Simulation summary

[LAK + Boltzmann transport with a constant mean free path] Rh3Li2B2 [Pbam], r2SCAN structure, axes c < a < b (remark: not checked against measurements): transverse Lorentz-force magnetoresistance Δρ/ρ (mean over three axes, B × MFP = 100 T nm) = 1.3 %, transverse Lorentz-force magnetoresistance Δρ/ρ (mean over three axes, B × MFP = 1000 T nm) = 34 %, orbital magnetoresistance with field parallel to current (average of three axes, B times mean free path = 100 T nm) = 0.35 %, orbital magnetoresistance with field parallel to current (average of three axes, B times mean free path = 1000 T nm) = 8.6 %
[r2SCAN meta-GGA] a-In–Ga–Zn–O with cation ratio In:Ga:Zn = 4:2:3, Zn atom (bonded to 4 O at 1.96 to 2.08 Å), defect-free, quenched sample 5 (remark: such values missed their lab check; a learned potential made the glass): electric quadrupole interaction constant C_Q(⁶⁷Zn) = -19.5 MHz, electric field gradient asymmetry parameter = 0.48
[r2SCAN-D4//ωB97X-D3(BJ)] Ta(OH)⁻ + OH channel of dissociative attachment to Ta(OH)2 in the gas phase (remark: not checked against measurements; a ground state's spin is unsure): 0 K thermochemical threshold energy = 5.37 eV
[DLPNO-CCSD(T)/CBS//B3LYP-D4 plus ωB97M-V/SMD solvation] the aqueous reaction Si(CH3)2(NH2)(NHSiH3) + H2O → Si(OH)(CH3)2(NH2) + SiH3(NH2), undissociated molecules at 1 mol/L in pure water, no explicit solvent (remark: checked against only a few measurements): free-energy change ΔG from reactants to products at 25 °C = -40.1 kJ/mol
[transition-state theory on r2SCAN+rVV10] clean Pt(111) surface, reaction MoO2Cl2 → MoO2Cl* + Cl* at a full inhibitor layer of acetylacetone (enol) (bound by Hacac → C5H7O2* + ½ H2; 2.4 per nm²), 1.67 nm² cell, gas at 10 Pa (remark: not checked against measurements; a higher saddle may lie on the way; an unconfirmed saddle; the inhibitors move aside, over an unknown barrier; with estimated vibrations): Arrhenius activation energy for reaction from the adsorbed state (400 °C) = 0.26 eV, log10 of the prefactor of the reaction from the adsorbed state in s⁻¹ at 400 °C = 13.2, log k (base 10, k in s⁻¹) for the surface reaction from the adsorbed state at 400 °C = 11.3, log10 of the back-reaction rate constant in s⁻¹ at 400 °C = 9.4, base-10 logarithm of the per-site forward rate in s⁻¹ at 400 °C, assuming no reverse reaction = 3.2
[r2SCAN meta-GGA] amorphous InGaZnO4 quenched at 3 K/ps, O atom (bonded to 1 In, 1 Ga and 1 Zn; to 1 In, 1 Ga and 2 Zn without the defect; 2.85 Å from the defect) at an O vacancy holding one H (charge -1; as H on metal; the missing O was bonded to 1 In, 1 Ga and 2 Zn; nearest metals Ga at 1.2 Å, Ga at 1.7 Å, Ga at 2.8 Å, Zn at 3.0 Å and In at 3.3 Å) (remark: such values missed their lab check; a learned potential made the glass; it may ionize in a larger cell; metals trap two of the electrons, and in HSE06 such forms are almost never as stable as charge +1): nuclear quadrupole coupling constant C_Q of ¹⁷O = 3.88 MHz, electric field gradient asymmetry parameter = 0.66
[ωB97M-V/SMD//B3LYP-D4] the first transition state in the aqueous cleavage of the Si-O bond of Si(OPO(OH)2)(OSiH3)2-OSiH3 (a cluster model of SiO2) by F⁻, 3 further explicit waters, etchant at 1 mol/L, associative path; at this point: Si-F forms and H transfer: Si-O Wiberg bond order (bond to the leaving group) = 0.63, central Si atomic charge (IAO) = 1.90 e, partial charge on the leaving oxygen from intrinsic atomic orbital analysis = -1.01 e, bond order (Wiberg) of the nascent Si–F bond = 0.22
[r2SCAN+rVV10] initially bare monoclinic HfO2(-111), after adsorbing 5.3 HF per nm², removal of one surface atom as HfF4(g), 1.31 nm² cell (remark: not checked against measurements; a rebuilt layer, which a real surface needn't reach; an upper bound): removal energy at the easiest site found, with any ligands taken from the surface = 7.37 eV
[CCSD(T)//ωB97X-D3(BJ)] gas-phase ion-pair formation e⁻ + SiMeCl3 → SiCl3⁻ + CH3⁺ + e⁻ (remark: not checked against measurements): 0 K thermochemical threshold energy = 10.91 eV
[ωB97M-V//ωB97X-D3(BJ)] the gas-phase dissociation MeN=CH2⁺ → CH2NCH2⁺ + H, parent molecule: N-methylmethanimine (remark: not checked against measurements): dissociation energy at 0 K = 1.53 eV
[HSE06 hybrid DFT] diamond cubic Si [Fd-3m], O at an interstitial site next to Zn on a lattice site, charge -1, spin 1/2, about Cs symmetry, nucleus: Si with 4 Si at 2.32 to 2.37 Å, 2.32 Å from the atom with the most spin, mean of 2 alike (remark: the isotropic part lacks core polarization): Si-29 contact hyperfine constant = -22.5 MHz, A_dip(²⁹Si) (A∥ = A_iso + 2A_dip) = -3.30 MHz
[ωB97X-D3(BJ)] gaseous TiClBr2, name: dibromochlorotitanium: Ti–Cl interatomic distance = 2.187 Å, distance from the titanium centre to a ligand bromine atom = 2.335 Å, θ(Br–Ti–Br) = 120 deg, θ_Br-Ti-Cl = 120 deg
[DFT-LDA] Gd-doped wurtzite Ga0.75Sc0.25N with Gd on 8.33% of cation sites, stress-free, one quasi-random Ga32Sc12Gd4N48 cell, single domain (remark: not checked against measurements): elastic modulus C11 = 270 GPa, elastic modulus C12 = 146 GPa, elastic modulus C13 = 124 GPa, elastic modulus C33 = 225 GPa, elastic modulus C44 = 71 GPa
[RPBE//r2SCAN+rVV10] bare Ru(0001), reaction Cl* + SiMe3* → SiMe3Cl (ligand's removal by a reducing agent's fragment; following SiMe3Cl → SiMe3* + Cl*; the grafted Si is bonded to three Ru of the surface), 1.01 nm² cell (remark: not checked against measurements; a higher saddle may lie on the way; a lower path may exist): forward reaction barrier, E_a,fwd = 1.40 eV, reverse activation barrier measured from the adsorbed final state = 0.92 eV, overall activation energy, largest rise from any state to a later one, with desorption included = 1.40 eV
[r2SCAN+rVV10] Zr2Al2O7 in the amorphous state, one H2O molecule, at one cell's lowest site, centred 2.06 Å from the nearest atom of the undisturbed glass, closest contact H to O 1.32 Å (remark: not checked against measurements; a learned potential made the glass; bonds of the glass change; for the intact gas, which may also react with the glass): E_sol (vs. free gas, < 0 if bound) = -0.75 eV, change in zero-point energy on dissolution = 0.08 eV
[LAK] PbTi2C MAX phase (remark: not checked against measurements): ballistic-limit conductance per cross-sectional area, current crossing the (0001) plane = 0.278 ×10¹⁵ S/m², ballistic-limit conductance per cross-sectional area, current crossing the (10-10) plane = 0.706 ×10¹⁵ S/m², ballistic-limit conductance per cross-sectional area, current crossing the (11-20) plane = 0.702 ×10¹⁵ S/m², ballistic-limit conductance per cross-sectional area, current crossing the (10-11) plane = 0.700 ×10¹⁵ S/m², mean ballistic G/A, averaged over all planes = 0.599 ×10¹⁵ S/m²
[PBEsol ΔSCF on r2SCAN+rVV10 geometries] bare Cu(111), Cl atom (in Cl3MoO; bonded to Mo, and to 2 Cu of the surface) of the adsorbed product of the step MoOCl4 → MoOCl3* + Cl*, coverage 1.14 per nm² (remark: not checked against measurements; may be in another magnetic state; the product may have lower forms): BE(Cl 2p3/2) + Φ(adsorbate-free surface) − BE(Cl 2p3/2, Cl bonded to Mo in MoOCl4 gas) = -2.37 eV
[B3LYP-D4/C-PCM with 12 explicit outer waters] C3H5NO2S dianion in water, singlet; ligand, in any protonation state: L-cysteinate: mean number of solute–H···OH₂ hydrogen bonds to the outer waters = 0.0, avg. no. of H-bonds accepted from outer H₂O = 8.7
[r2SCAN+SOC + Boltzmann transport with a constant relaxation time] delta-SnAu, r2SCAN structure (remark: the same calculation in r2SCAN missed its lab check on Hall coefficients for a constant mean free path): low-field Hall coefficient R_0 for H ∥ a at T = 295 K = -1.21 ×10⁻¹⁰ m³/C, low-field ordinary R_H (295 K, H ∥ c) = -2.19 ×10⁻¹⁰ m³/C, directional mean of the ordinary Hall coefficient for ω_cτ ≪ 1 at 295 K (R_H < 0 for electrons) = -1.54 ×10⁻¹⁰ m³/C
[transition-state theory on r2SCAN+rVV10] clean Mo(110) surface, reaction MoO2Cl2 → MoOCl2* + O* at a full inhibitor layer of CF3COOH (bound by CF3COOH → C2OF3* + O* + ½ H2; 3.9 per nm²), 1.54 nm² cell, gas at 10 Pa (remark: not checked against measurements; its electronic state is in doubt; with estimated vibrations): Arrhenius activation energy for reaction from the adsorbed state (400 °C) = 0.42 eV, log10 of the prefactor of the reaction from the adsorbed state in s⁻¹ at 400 °C = 13.2, log k (base 10, k in s⁻¹) for the surface reaction from the adsorbed state at 400 °C = 10.1, log10 of the back-reaction rate constant in s⁻¹ at 400 °C = 11.9, base-10 logarithm of the per-site forward rate in s⁻¹ at 400 °C, assuming no reverse reaction = 4.2
[r2SCAN+rVV10] Cu(111)/w-Al0.75Y0.25N(0001)/Cu(111) capacitor in short circuit, 8 cation planes thick, ordered alloy with zigzag chains of the rarer cation, fcc Cu strained to fit the film, abrupt single-domain model (remark: not checked against measurements): out-of-plane internal field E_int in the film (positive if parallel to the polarization) = 0.6 MV/cm
[r2SCAN+rVV10] wurtzite GaN:Be (12.5% of cation sites) with compensating N vacancies (4.17% of N sites), stress-free, one quasi-random Ga42Be6N46 cell, uniform polarization reversal through the layered hexagonal structure: mean distance moved by the anions relative to the cations = 1.261 Å, anion effective charge Z_eff averaged over its displacement = -2.94 e
[DLPNO-CCSD(T)/CBS//B3LYP-D4 plus ωB97M-V/SMD solvation] solution-phase reaction CH3C(O)OOH + GeHF3 → CH3COOH + GeF3(OH) (solvent: water), undissociated molecules at 1 mol/L in pure water, no explicit solvent (remark: checked against only a few measurements): free-energy change ΔG from reactants to products at 25 °C = -362.5 kJ/mol
[r2SCAN+rVV10] methylated amorphous SiO2 (a model of SiOCH), with 2.8 Si-CH3 and 1.4 OH per nm², reaction O-H* + SiMe3(OMe) → O-SiMe3* + MeOH (SiMe3(OMe) = methoxytrimethylsilane), 1.45 nm² cell (remark: one patch of a glass that a learned potential made; the slab may have a lower form): Si–O bond length of the newly formed bond in the product = 1.65 Å